Computed values

hafnium trisulfide (HfS₃) in Cmcm, orthorhombic, (130) slab, S-terminated, with S (out of HfS), Hf (out of HfS), S and S beneath, from the bulk band edges
functional: HSE06
conduction band minimum below the vacuum level: 4.39 eV

Ba2P7Cl in P21/m, (010) surface, ending in half a plane of P over P, Ba2P3Cl, P, 2 P and P, from the bulk band edges
functional: HSE06
conduction band minimum below the vacuum level: 3.04 eV

Ca₃InP₃(101) surface in Pnma, orthorhombic, Ca-terminated, with Ca, P and P beneath, from the bulk band edges
functional: HSE06
conduction band minimum below the vacuum level: 1.35 eV

K₃(CO₃)F(0001) surface in R3̄c, rhombohedral, terminated by half a layer of F, with K₃CO₃ beneath, from the bulk band edges
functional: HSE06
conduction band minimum below the vacuum level: -0.24 eV

CaScO(BO₃) in Pnma, orthorhombic, (110) slab, terminated by half a layer of O, with O beneath, from the bulk band edges
functional: r2SCAN
conduction band minimum below the vacuum level: 0.70 eV

beta-copper(I) iodide(101̄0) surface in P3̄m1, trigonal, CuI-terminated, with CuI beneath, from the bulk band edges
functional: r²SCAN+rVV10
conduction band minimum below the vacuum level: 3.30 eV
experiment: CuI (F-43m): electron affinity = 2.1 eV

lithium cerium tetraphosphate (LiCeP₄O₁₂) in C2/c, monoclinic, (201̄) slab, O-terminated, with O and P beneath, from the bulk band edges
functional: r²SCAN+U
conduction band minimum below the vacuum level: 4.73 eV

C8H8Cu2N8 in P21/c, (10-2) surface, ending in N (out of CNH) over CH (out of CNH) and H, from the bulk band edges
functional: r²SCAN+rVV10
conduction band minimum below the vacuum level: 3.23 eV

NaAuS₄O₁₄(101̄) surface in P2₁/c, monoclinic, terminated by half a layer of O, with O, S, 2 O, half a layer of O, S, half a layer of O, O, O, NaAu, O, S, O, O, 2 O, half a layer of O and S beneath, from the bulk band edges
functional: HSE06
conduction band minimum below the vacuum level: 6.60 eV

Ag₃TaTe₂Se₂(100) surface in Cmm2, orthorhombic, Te-terminated, with half a layer of Ag and AgTaSe₂ beneath, from the bulk band edges
functional: HSE06
conduction band minimum below the vacuum level: 4.00 eV

CaMgP2O7 in P-1, (101) surface, ending in 2 O over Mg, from the bulk band edges
functional: r2SCAN
conduction band minimum below the vacuum level: 1.76 eV

BaAu₂SiTe₄(001) surface in I222, orthorhombic, AuTe₂-terminated, with BaSi beneath, from the bulk band edges
functional: r²SCAN+rVV10
conduction band minimum below the vacuum level: 4.46 eV